Task: estimate the ωB97X-D3(BJ) result for the formation of RhH2(SiH3)(PF3)3 from RhH(PF3)3 and SiH4 by gas-phase oxidative addition.
Answer: atomic charge of Rh in the first reactant from Hirshfeld population analysis -0.06 e, d(Si–H) of the reacting bond in the second reactant 1.48 Å, Mayer bond order of the reacting Si-H bond in the second reactant 0.96 and q(Si) (Hirshfeld, second reactant) 0.29 e

Q: What does ωB97X-D3(BJ) give for the formation of Rh(SiH3)2Cl3 from RhCl3 and Si2H6 by gas-phase oxidative addition (remark: a ground state's spin is unsure)?
A: The atomic charge of Rh in the first reactant from Hirshfeld population analysis is 0.47 e.